DFT results

- sulvanite Cu3NbS4 [P-43m], +2% uniaxial strain along [001]: HSEsol computed energy band gap 2.62 eV
- CoNi<sub>3</sub>GeSi<sub>3</sub> [#6], (010) biaxial strain, ε = +2%: WC DOS within ~0.2 eV of E<sub>F</sub> 0.303 states/eV per atom